Simulation summary

At the LAK level, Ca2Si (Fm-3m, No. 225) shows a cell volume per atom of 30.5 Å3/atom. According to r2SCAN+rVV10, IrO(NO3)2 (C2/c, No. 15) has a cell volume per atom of 13.2 Å3/atom. According to r2SCAN+U, Ni5Fe6TiO16 (P2/m, No. 10) has a cell volume per atom of 10.4 Å3/atom. At the DFT (r2SCAN) level, Ba3Sn4Ge2 (C2/m, No. 12) shows a cell volume per atom of 33.3 Å3/atom. At the DFT (r2SCAN) level, CoSi2P4 (C2, No. 5) shows a cell volume per atom of 16.9 Å3/atom. According to r2SCAN+rVV10, Fr2SbH (Cmcm, No. 63) has a cell volume per atom of 40.1 Å3/atom. According to DFT (r2SCAN), Th2Fe9Si (P3m1) has a cell volume per atom of 15.3 Å3/atom. At the r2SCAN+rVV10 level, TiCoNi2Sb4 (P3m1, No. 156) shows a cell volume per atom of 18.5 Å3/atom.